ωB97M-V/SMD//B3LYP-D4 with no outer waters run on [Mn(SO4)(OH)(H2O)4]⁻(aq), distorted octahedral, sextet, ligand bound by 1 sulfuryl O; ligand, in any protonation state: sulfate finished: Wiberg bond order from Mn to the ligand's sulfuryl O = 0.20, Wiberg bond order from Mn to hydroxide = 0.29, lowest Wiberg bond order from Mn to water = 0.08, highest Wiberg bond order from Mn to water = 0.14